crystal	symmetry	case	experiment	functional	B0 [GPa]
Heusler AuAgZn2	-	-	-	PET-OMAD-S (machine-learned potential)	119
CaCu5-type YCu5	-	-	-	PBEsol	126
Na2Te	Fm-3m, cubic	-0.8% uniaxial deformation along [110]	-	PBEsol	21
NaCl-type BaS	-	+0.5% equibiaxial strain in (001)	unstrained BaS (Fm-3m): bulk modulus 55.6 GPa	PBEsol	45
IrSn2	Fm-3m, cubic	-	-	PET-OMAD-S (machine-learned potential)	120
rock-salt KBr	Fm-3m	-	bulk modulus 15.2 GPa (NaCl type, mean cation polyhedral modulus, equals crystal's by symmetry)	PET-OMAD-S (machine-learned potential)	15
rock-salt LiBr	-	-	bulk modulus 24.3 GPa (piston volume)	PBEsol	29
half-Heusler HfPtGe	F-43m, cubic	+1.6% uniaxial deformation along [001]	-	PBEsol	161
L10 CuPd	-	-	-	PET-OMAD-S (machine-learned potential)	168
GeS	R3m, rhombohedral	-	GeS (alpha-SnS type, Pnma): bulk modulus 40.7 GPa	PBEsol	52
Ga2AlN3	P3m1, trigonal	+2% equibiaxial strain in (0001)	-	PBEsol	168
NaInSe2	C2/m, monoclinic	-	-	PET-OMAD-S (machine-learned potential)	41
ordered Nb0.5Ta0.5	Pm-3m, cubic	-	-	PET-OMat-S (machine-learned potential)	177
TiMoN	R3m, rhombohedral	-	-	PBEsol	244
cubic BaCl2	Fm-3m	-	BaCl2 (Pnma): bulk modulus 47.2 GPa	PBEsol	34
Nb2Mo	P-3m1, trigonal	-	-	PBEsol	211
body-centered cubic Nb	-	-	bulk modulus 171 GPa (bcc)	PBEsol	185
CsCl-type CsBr	-	-	bulk modulus 15.8 GPa	PET-OMAD-S (machine-learned potential)	15
HfNbN2	P-6m2, hexagonal	-	-	SevenNet-0 (machine-learned potential)	288
NaYSe2	R-3m, rhombohedral	-	-	PBEsol	41
β-HgS	F-43m, cubic	-	HgS (phase not stated): bulk modulus 68.6 GPa	PBEsol	60
BAl2As2Sb	I-4m2, tetragonal	-	-	PBEsol	76
SrBi3	Pm-3m, cubic	-	-	optB88-vdW	42
LiCuGa2Te4	I-4, tetragonal	-	-	PET-OMAD-S (machine-learned potential)	41